Within rev-vdW-DF2, the reaction CH2C(O)CHCCH* → CH2CCHCCH* + O* on Al/Ir-terminated IrAl(110) (remark: not checked against measurements) is found to have an energy change of the surface reaction, each species adsorbed on its own of 0.29 eV.

The reaction O-H* + HfCpCl3 → O-Hf(C5H5)Cl2* + HCl (HfCpCl3 = trichloro(cyclopentadienyl)hafnium) on hydroxylated monoclinic ZrO2(-111), with 4.5 bridging OH per nm² (1.33 nm² cell) was studied in HSE06-D3(BJ)//r²SCAN+rVV10 (remark: not checked against measurements), where its ΔE_r for non-interacting reactants going to non-interacting products equals -1.86 eV.

Within RPBE//rev-vdW-DF2, the surface step H2O(ads) → OH(ads) + H(ads) on CsCl-structured RuSi(110) with mixed Ru/Si termination (remark: not checked against measurements) is found to have an energy change of the surface reaction, each species adsorbed on its own of -0.17 eV.

The reaction HfCp(NMe2)3 → C11H22HfN3* + H* (by C-H scission; HfCp(NMe2)3 = (cyclopentadienyl)tris(dimethylamido)hafnium) at a full inhibitor layer of HCOOH (bound by HCOOH → CHO2* + ½ H2; 7.6 per nm²) on bare Ru(0001) (1.57 nm² cell) was studied in optB88-vdW//r²SCAN+rVV10 (remark: not checked against measurements; a product has no bond to the surface, and might desorb; the inhibitors move aside, over an unknown barrier), where its ΔE_rxn (separated reactants → adsorbed products) equals 0.00 eV.